GGA-PBEsol predicts that Fe7Co4Ni3 in P4/mmm (at 4 GPa) has a change in volume of -1.803 %.

GGA-PBEsol predicts that α-Zr (P = 4 GPa) has a change in volume of -3.778 %.

rev-vdW-DF2 predicts that CGe₂Pb in P3m1, trigonal (P = 0.5 GPa) has a change in volume of -0.763 %.

GGA-PBEsol predicts that AsCuF₃Li₄ in P6/mmm, hexagonal (P = 1.5 GPa) has a change in volume of -3.446 %.

rev-vdW-DF2 gives SnNbMoSe6 in P3m1 (at 4 GPa) a change in volume of -7.463 %.

GGA-PBE predicts that MgMnSe₂ in P-4m2, tetragonal (P = 1 GPa) has a change in volume of -2.049 %.

GGA-PBE predicts that MnS in P63/mmc (at 3 GPa) has a change in volume of -5.789 %.

DFT-LDA gives GaP in R-3m, rhombohedral (P = 4 GPa) a change in volume of -4.253 %.

GGA-PBEsol predicts that Pb5STe4 in I4/mmm (at 1 GPa) has a change in volume of -2.058 %.

DFT-LDA gives AsBi₂In₂Lu in P-6m2, hexagonal (P = 0.5 GPa) a change in volume of -1.569 %.

GGA-PBEsol predicts that Ba₂Se₆TiZr in P-3m1, trigonal (P = 4.5 GPa) has a change in volume of -7.856 %.

DFT-LDA predicts that Fe₂O₆SrZr in P4/mmm, tetragonal (P = 3 GPa) has a change in volume of -1.240 %.

GGA-PBE gives ScCuS2 in P3m1 (at 1.5 GPa) a change in volume of -1.689 %.

GGA-PBE gives AsCd₂Cl in R-3m, rhombohedral (P = 2 GPa) a change in volume of -4.234 %.

GGA-PBEsol predicts that Mg₃O₄Zn in P4/mmm, tetragonal (P = 20 GPa) has a change in volume of -9.252 %.

GGA-PBE predicts that MgCdSn2O6 in R3 (at 6 GPa) has a change in volume of -4.188 %.

GGA-PBE gives SSn₂Te in P4/mmm, tetragonal (P = 1 GPa) a change in volume of -2.093 %.

GGA-PBEsol gives AgAu₄Pd in P-6m2, hexagonal (P = 12 GPa) a change in volume of -6.101 %.

GGA-PBE gives Mn2PCl in R-3m (at 6 GPa) a change in volume of -8.886 %.

GGA-PBE gives MgO₃Zn₂ in P-3m1, trigonal (P = 12 GPa) a change in volume of -6.265 %.

GGA-PBEsol predicts that Ag2Ga in P-62m (at 1.5 GPa) has a change in volume of -1.328 %.

r²SCAN gives Ir₃LaSi₂ in P6/mmm, hexagonal (P = 2.5 GPa) a change in volume of -1.148 %.

GGA-PBEsol predicts that hexagonal close-packed Ru (P = 10 GPa) has a change in volume of -2.647 %.

GGA-PBEsol gives TaSiCSn in P3m1 (at 20 GPa) a change in volume of -11.02 %.

r²SCAN+D3(BJ) gives t-Se (P = 6 GPa) a change in volume of -18.59 %.

DFT-LDA gives N₂TaTi in P-6m2, hexagonal (P = 4 GPa) a change in volume of -1.139 %.

GGA-PBEsol predicts that CGe₄Si₄Sn in R3m, rhombohedral (P = 2 GPa) has a change in volume of -2.373 %.

GGA-PBE predicts that BaMnSb₂ in I4/mmm, tetragonal (P = 0.5 GPa) has a change in volume of -1.292 %.

GGA-PBEsol gives Mg2Zn3O5 in R3m (at 1.5 GPa) a change in volume of -1.074 %.

rev-vdW-DF2 gives SeTe₃TiW in P3m1, trigonal (P = 1 GPa) a change in volume of -3.402 %.

rev-vdW-DF2 predicts that WTaSe2Te2 in P3m1 (at 8 GPa) has a change in volume of -11.61 %.

GGA-PBE predicts that YLuGa2O6 in I-42m (at 5 GPa) has a change in volume of -2.703 %.